First-principles data

[DFT (PBEsol)] Ga:Hf0.5Zr0.5O2 in the antipolar Pbca phase, 6.25 cation% Ga, with compensating V_O on 1.56% of O sites, Hf15Zr15Ga2O63 SQS supercell, one configuration, matched to the polar phase's (001) plane at +3% biaxial strain, own lowest-energy orientation (remark: not checked against measurements): shortest axis of the pseudocubic unit cell = 4.877 Å, intermediate pseudocubic lattice parameter = 5.174 Å, longest pseudocubic lattice constant = 5.392 Å